amorphous HfO$_2$ surface with an OH density of 6.7 nm⁻², reaction Hf(NMe2)4 → HfC8H24N4(H)* (in which the surface's O-H bond parts, with what it took from the surface in brackets; Hf(NMe2)4 = tetrakis(dimethylamido)hafnium) at a full inhibitor layer of dichlorodimethylsilane (bound by SiMe2Cl2 + H* → SiC2H6Cl* + HCl; 3.3 per nm²), less one molecule per cell,, 10 Pa gas pressure, 1.19 nm² cell / transition-state theory on ωB97M-V//r2SCAN+rVV10 (remark: not checked against measurements; one patch of a glass that a learned potential made; with estimated vibrations) / log10 of the rate constant of the reaction from the adsorbed state in s⁻¹ (250 °C): 1.4